Computed values

AlAuTe2 (I4/mcm) by PBE → volume 26.5 Å³/atom
ZrHfCa2O6 (Fm-3m), at p = 3 GPa by LAK → computed smallest direct gap 4.254 eV